Simulation summary

Formula & Symmetry & System & experiment & Functional & Calculated band gap [eV] \\
\hline
ordered Ga$_{0.5}$Al$_{0.5}$Sb & R3m, rhombohedral & - & - & HSE06@PBE & 0.64 \\
WO3 & P4/nmm & -0.8% biaxial strain in the (001) plane & WO3 (P21/c): band gap = 2.8 eV (n-type) & DFT (LDA) & 0.55 \\